Computed values

HSE06-D3(BJ)//r2SCAN+rVV10 run on amorphous Si3N4 with 4.3 NH2 and 4.3 NH per nm², reaction [C11H19O2]* + MoO2Cl2 → Cl* + [C11H19O2]MoO2Cl at a full inhibitor layer of 2,2,6,6-tetramethyl-3,5-heptanedione (enol) (bound by Hthd + NH2* → C11H19O2* + NH3; 1.7 per nm²), 1.16 nm² cell (remark: not checked against measurements; from a constrained structure, not a true saddle; its edge-sharing tetrahedra may be unusually reactive; one patch of a glass that a learned potential made; the slab has a lower form) finished: transition-state energy relative to the separated reactants = 2.91 eV, activation energy from the adsorbed state = 3.38 eV
HSE run on pristine Zn–O bond near the a-SiO2/a-InGaZnO4 interface (structural model 2), 0.1 Å into the amorphous SiO2 from interface 1, total charge 0, reaction: Zn-O + H2 → Zn-H + H-O (remark: one path at one site in one model; may include a change elsewhere in the stack; not checked against measurements) finished: ΔE‡ (forward) = 1.48 eV, energy of the transition state relative to the final state = 1.37 eV, reaction energy ΔEr (EFS − EIS) = 0.10 eV
PBEsol on HSE06 geometries run on zircon-type HfSiO4, oxygen vacancy defect, charge -3, spin 1/2, about Cs symmetry, nucleus: Hf with 7 O at 2.09 to 2.38 Å and 1 Hf at 3.06 Å, 3.06 Å from the atom with the most spin (remark: hardly checked against measurements for such a metal; the state is in doubt; the orbital term is left out, and may be large; the isotropic part lacks core polarization) finished: A_iso(¹⁷⁷Hf) = -14.6 MHz, dipolar ¹⁷⁷Hf hyperfine coupling constant T (A∥ = a_iso + 2T) = -2.63 MHz
HSE06 on r2SCAN geometries run on a-InZnO (In:Zn = 2:1), In atom (bonded to 5 O; 3.26 Å from the defect) at interstitial H (charge -1; as a hydroxyl; nearest metals In at 2.5 Å, Zn at 2.6 Å, In at 2.7 Å, In at 2.9 Å and In at 2.9 Å) (remark: such values missed their lab check, which had only other elements; a learned potential made the glass; it may ionize in a larger cell; metals trap two of the electrons, and in HSE06 such forms are almost never as stable as charge +1; includes a lasting rearrangement of the glass) finished: ¹¹⁵In nuclear quadrupole coupling constant (C_Q) = -141 MHz
RPBE on r2SCAN geometries run on Hf in P63/mmc, aluminum diffusing by the vacancy mechanism, on the Hf sublattice, in a pair with one Hf vacancy (remark: the same calculation in r2SCAN missed its lab check on differences between solutes) finished: activation energy of diffusion with equilibrium vacancies = 3.24 eV, extrinsic diffusion activation energy (fixed vacancy concentration) = 1.00 eV
r2SCAN+rVV10 run on Ta in place of Hf paired with N in place of O at the 180° domain wall on (010) in polar orthorhombic (Pca21) Hf0.5Zr0.5O2, with the tetragonal pattern reversed and the polar layers in register, which is locally Pbca, cations ordered in planes that alternate along c, charge 0, defect at (0, 0, 0) and (0.25, -0.25, -0.25) of the non-polar parent's cell, 3-fold O site, one defect per 53 Å² of wall finished: shortest Ta bond length at the most stable site at the domain wall = 1.92 angstrom, QTAIM (Bader) net charge of Ta at its lowest-energy position at the domain wall = 2.92 e, shortest N bond length at the most stable site at the domain wall = 1.92 angstrom, QTAIM (Bader) net charge of N at its lowest-energy position at the domain wall = -1.59 e, distance from Ta to its nearest bonded neighbour in the preferred domain = 1.92 angstrom, Bader partial charge of the tantalum atom in its preferred domain = 2.92 e
rev-vdW-DF2//r2SCAN+rVV10 run on Mo(110) (clean surface), reaction toluidine → C7H8N* + H* (by N-H scission; toluidine = p-toluidine), lateral cell area: 1.12 nm² (remark: not checked against measurements) finished: ΔEr for forming the adsorbed products from the non-interacting reactants, with the surface annealed = -3.45 eV
ωB97M-V/SMD//B3LYP-D4 with no outer waters run on aqueous [MoO(OH)3(H2O)], distorted trigonal bipyramidal, doublet finished: net atomic charge of molybdenum from intrinsic atomic orbitals = 1.84 e, mean IAO fragment charge per hydroxido ligand = -0.47 e, O(oxo) IAO charge = -0.63 e, total IAO partial charge of the H₂O ligand = 0.20 e, most positive H atomic charge (IAO) = 0.447 e, atomic spin population of molybdenum = 0.99
RPBE//rev-vdW-DF2 run on reaction TaF* + H* → Ta* + HF* on N-terminated ε-TaN(10-11) (remark: freeing the products takes more than this barrier; a reactant or product has no intact minimum) finished: Ea relative to separately adsorbed reactants = 3.45 eV
HSE06 on r2SCAN geometries run on amorphous InGaZnO_x (In/Ga/Zn molar ratio 1/1/2), O atom (bonded to 1 In, 1 Ga and 2 Zn; 3.27 Å from the defect) at interstitial H (charge -1; as H on metal; nearest metals Ga at 1.7 Å, In at 1.9 Å, Zn at 2.7 Å, In at 3.1 Å and Zn at 3.2 Å) (remark: such values missed their lab check; a learned potential made the glass; usually not the lowest form at this charge) finished: NQCC C_Q for ¹⁷O = -3.64 MHz
ωB97M-V//ωB97X-D3(BJ) run on reaction GaBr2I⁺(g) → GaBrI(g) + Br⁺(g) (remark: not checked against measurements) finished: 0 K dissociation energy = 5.27 eV
HSE06-D3//r2SCAN+rVV10 run on CH3Cl adsorbed on hydroxylated α-Al2O3(0001) with 15.3 × 10¹⁴ bridging OH per cm², intact molecule, surface coverage 0.73 nm^-2 (remark: not checked against measurements) finished: electronic adsorption energy ΔE_ads, exothermic negative = -0.42 eV